DFT (r2SCAN) run on a-InGaZnO₄ cooled at a rate of 270 × 10¹² K/s, In atom (bonded to 5 O; 2.63 Å from the defect) at interstitial H (charge -1; as H on metal; nearest metals Ga at 1.6 Å, Ga at 2.0 Å, In at 2.6 Å, Zn at 3.5 Å and Zn at 3.5 Å) (remark: such values missed their lab check, which had only other elements; a learned potential made the glass; usually not the lowest form at this charge) finished: quadrupole coupling C_Q of ¹¹⁵In = 215 MHz, field-gradient asymmetry η = 0.33
DFT (r2SCAN) run on a-In-Zn-O (cation ratio In:Zn = 5:1), In atom (bonded to 6 O; 3.77 Å from the defect) at an O vacancy (charge +2; the missing O was bonded to 4 In; nearest metals In at 2.3 Å, In at 2.5 Å, In at 2.6 Å, In at 2.7 Å and Zn at 3.2 Å) (remark: such values missed their lab check, which had only other elements; a learned potential made the glass; the sign means little, as η is near 1) finished: quadrupole coupling C_Q of ¹¹⁵In = 170 MHz, field-gradient asymmetry η = 0.95
DFT (r2SCAN) run on a-In-Zn-O (cation ratio In:Zn = 2:1), In atom (bonded to 6 O; 3.22 Å from the defect) at interstitial H (charge -1; as H on metal; nearest metals Zn at 1.7 Å, In at 2.0 Å, Zn at 2.7 Å, In at 2.8 Å and In at 3.2 Å) (remark: such values missed their lab check, which had only other elements; a learned potential made the glass; usually not the lowest form at this charge) finished: quadrupole coupling C_Q of ¹¹⁵In = -215 MHz, field-gradient asymmetry η = 0.25
HSE06 on r2SCAN geometries run on amorphous In-Ga-Zn oxide (In:Ga:Zn = 10:1:1), In atom (with a share of the trapped electrons; neighbours O at 2.16, 2.17, 2.35 and 2.48 Å; nearest metal Zn at 2.57 Å; 2.58 Å from the defect) at interstitial H (charge -1; as a hydroxyl; nearest metals In at 2.6 Å, Ga at 2.6 Å, Ga at 2.8 Å, In at 2.8 Å and In at 3.1 Å) (remark: such values missed their lab check, which had only other elements; a learned potential made the glass; it may ionize in a larger cell; metals trap two of the electrons, and in HSE06 such forms are almost never as stable as charge +1; includes a lasting rearrangement of the glass) finished: quadrupole coupling C_Q of ¹¹⁵In = -406 MHz, field-gradient asymmetry η = 0.30
DFT (r2SCAN) run on amorphous phase of In-Ga-Zn-O with 3:1:2 cation stoichiometry, In atom (bonded to 5 O; 3.61 Å from the defect) at an O vacancy holding one H (charge +1; as H on metal; the missing O was bonded to 3 In and 1 Zn; nearest metals Zn at 2.0 Å, In at 2.2 Å, In at 2.5 Å, In at 2.5 Å and In at 3.6 Å) (remark: such values missed their lab check, which had only other elements; a learned potential made the glass) finished: quadrupole coupling C_Q of ¹¹⁵In = -402 MHz, field-gradient asymmetry η = 0.71
LAK on r2SCAN geometries run on a-In-Ga-O (cation ratio In:Ga = 2:1), In atom (bonded to 6 O at 2.12 to 2.28 Å) (the higher in coupling of 2 such), defect-free, melt-quenched sample 1 (remark: such values missed their lab check, which had only other elements; a learned potential made the glass) finished: quadrupole coupling C_Q of ¹¹⁵In = 137 MHz
DFT (r2SCAN) run on amorphous phase of In-Ga-Zn-O with 2:1:2 cation stoichiometry, In atom (bonded to 5 O; 2.62 Å from the defect) at an O vacancy holding two H (charge +2; as one H on metal and a hydroxyl; the missing O was bonded to 1 In, 1 Ga and 2 Zn; nearest metals Zn at 1.8 Å, Zn at 2.0 Å, Ga at 2.2 Å, In at 2.9 Å and Zn at 3.3 Å) (remark: such values missed their lab check, which had only other elements; a learned potential made the glass; the sign means little, as η is near 1) finished: quadrupole coupling C_Q of ¹¹⁵In = 186 MHz, field-gradient asymmetry η = 0.99
LAK on r2SCAN geometries run on amorphous phase of In-Ga-Zn-O with 2:1:1 cation stoichiometry, In atom (bonded to 6 O; 2.62 Å from the defect) at interstitial H (charge +1; as a hydroxyl; nearest metals In at 2.6 Å, In at 2.7 Å, In at 2.7 Å, Zn at 2.8 Å and Ga at 3.2 Å) (remark: such values missed their lab check, which had only other elements; a learned potential made the glass) finished: quadrupole coupling C_Q of ¹¹⁵In = 142 MHz